Simulation summary

pyrochlore Ti2Ho2O7, non-spin-polarized by DFT-r2SCAN → density 7.02 g/cm³ [experiment: Ti2Ho2O7 (Fd-3m): density 6940 kg/m³]
monoclinic W2In2O7 [P21/c, monoclinic] by r2SCAN+U+rVV10 → density 7.17 g/cm³, energy above competing phases 158 meV/atom
monoclinic Sn4CdNb6Hf4C8 [P2/m, monoclinic] by DFT-r2SCAN → density 9.09 g/cm³, cohesive energy 6.69 eV/atom, states at Fermi level 0.21 per eV per atom
tetragonal TlOs2Hf3 [P4/mmm, tetragonal] by DFT-r2SCAN → density 16.22 g/cm³, cohesive energy 6.70 eV/atom, states at Fermi level 0.45 per eV per atom
LaLuSb [I4/mmm] by DFT-r2SCAN → density 7.95 g/cm³, cohesive energy 4.58 eV/atom, states at Fermi level 0.871 per eV per atom
cubic AgCl [F-43m, cubic] by r2SCAN+rVV10 → density 4.55 g/cm³, energy above competing phases 93 meV/atom, cohesive energy 2.82 eV/atom [experiment: AgCl (NaCl type, Fm-3m): cohesive energy 127.5 kcal/mol; AgCl (cerargyrite, Fm-3m): density 5.6 g/cm³]
monoclinic Hf2CdAg4OF12 [C2/m, monoclinic] by r2SCAN+rVV10 → density 6.82 g/cm³, energy above competing phases 67 meV/atom, cohesive energy 4.70 eV/atom
NaCuHfSe3 [P21/m] by DFT-r2SCAN → density 6.22 g/cm³, energy above competing phases -19 meV/atom, cohesive energy 4.38 eV/atom
tetragonal Be2Si2C3 [P-4m2, tetragonal] by DFT-r2SCAN → density 2.98 g/cm³, cohesive energy 5.94 eV/atom
CoSn-type PbRh by DFT-r2SCAN → density 12.29 g/cm³, energy above competing phases 9 meV/atom, cohesive energy 4.28 eV/atom, states at Fermi level 0.32 per eV per atom
rhombohedral Al4HfC4 [R-3m, rhombohedral] by DFT-r2SCAN → density 5.27 g/cm³, energy above competing phases 28 meV/atom, cohesive energy 6.08 eV/atom
monoclinic Ta2Hf2Y3LaN10 [Pm, monoclinic] by DFT-r2SCAN → density 8.81 g/cm³, energy above competing phases 38 meV/atom, cohesive energy 6.86 eV/atom
rhombohedral Sc3CNCl2 [R3m, rhombohedral] by r2SCAN+rVV10 → density 3.45 g/cm³, energy above competing phases 55 meV/atom, cohesive energy 5.90 eV/atom
triclinic Ta9HfO25 [P-1, triclinic] by DFT-r2SCAN → density 8.62 g/cm³, energy above competing phases 49 meV/atom, cohesive energy 7.32 eV/atom, states at Fermi level 0.22 per eV per atom
orthorhombic Cd7Pt3 [Imm2, orthorhombic] by DFT-r2SCAN → density 10.32 g/cm³, energy above competing phases 51 meV/atom, states at Fermi level 0.28 per eV per atom
rhombohedral Zr10ON10 [R3m, rhombohedral] by DFT-r2SCAN → density 6.98 g/cm³, energy above competing phases 61 meV/atom, cohesive energy 7.12 eV/atom, states at Fermi level 0.20 per eV per atom
orthorhombic GaInF4 [Cmcm, orthorhombic] by DFT-r2SCAN → density 4.57 g/cm³, energy above competing phases 29 meV/atom, cohesive energy 3.99 eV/atom
tetragonal Li5NaO3 [P4/nmm, tetragonal] by DFT-r2SCAN → density 2.27 g/cm³, cohesive energy 3.81 eV/atom
triclinic AlPO4 [P-1, triclinic] by r2SCAN+rVV10 → density 2.44 g/cm³, energy above competing phases 32 meV/atom, cohesive energy 5.96 eV/atom [experiment: AlPO4 (berlinite, P3121): density 2.62 g/cm³ (298 K)]
rhombohedral GaB6 [R-3m, rhombohedral] by DFT-r2SCAN → density 3.30 g/cm³, energy above competing phases 137 meV/atom, cohesive energy 5.57 eV/atom, states at Fermi level 0.12 per eV per atom
NaCl-type PaAs by DFT-PBEsol → density 10.85 g/cm³, states at Fermi level 1.05 per eV per atom
tetragonal AlCoBeO4 [P4122, tetragonal] by DFT-r2SCAN → density 4.67 g/cm³, energy above competing phases 26 meV/atom, cohesive energy 5.85 eV/atom
Zn3AlAsS3 [Pmn21] by DFT-r2SCAN → density 4.01 g/cm³, energy above competing phases 23 meV/atom, cohesive energy 3.34 eV/atom
orthorhombic GaAu2Sc [Amm2, orthorhombic] by DFT-r2SCAN → density 11.28 g/cm³, energy above competing phases 132 meV/atom, cohesive energy 3.99 eV/atom, states at Fermi level 0.41 per eV per atom
trigonal Ir3Si2 [P-3m1, trigonal], non-spin-polarized by DFT-r2SCAN → density 14.89 g/cm³, cohesive energy 6.82 eV/atom, states at Fermi level 0.196 per eV per atom [experiment: Ir3Si2 (hexagonal, P63/mmc): density 15.22 g/cm³]
orthorhombic Pd5Co [Cmmm, orthorhombic] by DFT-r2SCAN → density 11.29 g/cm³, cohesive energy 4.22 eV/atom, states at Fermi level 0.79 per eV per atom
FeAsO3 [Pnma] by r2SCAN+U → density 5.44 g/cm³, energy above competing phases 130 meV/atom
orthorhombic Pt4Si [Cmmm, orthorhombic] by DFT-r2SCAN → density 17.39 g/cm³, energy above competing phases 13 meV/atom, cohesive energy 5.93 eV/atom, states at Fermi level 0.45 per eV per atom
cubic Ni20Mg3B6 [Fm-3m, cubic] by DFT-r2SCAN → density 7.61 g/cm³, energy above competing phases -10 meV/atom, cohesive energy 4.94 eV/atom, states at Fermi level 0.46 per eV per atom
orthorhombic AlIn2Mg3P3Se2S [Pmc21, orthorhombic] by r2SCAN+rVV10 → density 3.50 g/cm³, energy above competing phases 47 meV/atom, cohesive energy 3.77 eV/atom
Al3TaN4 [P63mc] by DFT-r2SCAN → density 6.27 g/cm³, energy above competing phases 173 meV/atom, cohesive energy 6.13 eV/atom
TiNb7N12 [Pm] by DFT-r2SCAN → density 7.29 g/cm³, energy above competing phases 48 meV/atom, cohesive energy 6.52 eV/atom, states at Fermi level 0.20 per eV per atom